Calculated properties

Sr4Zr3SnO12 [P4/mmm] (at p = 2 GPa) was studied in r²SCAN, where its hole effective mass mh* harmonically averaged over directions equals 1.343 m0.
Within SevenNet-l3i5 (machine-learned potential), Na3In3Ga2N6 [P-6] is found to have a C44 of 31.74 GPa, a VRH Poisson's ratio of 0.291, a speed of sound (longitudinal, polycrystalline) of 4.584 km/s, a polycrystalline shear wave velocity of 2.488 km/s and a θD^el of 335.1 K.
Within LDA (VWN), Ce2Zn17 [R-3m] is found to have a magnetization M of 0.07 μB/atom.
Ga6AlPSb6 [Imm2] (-3% biaxial strain in the (001) plane) was studied in GGA-PBEsol, where its atomic volume equals 26.3 Å3/atom.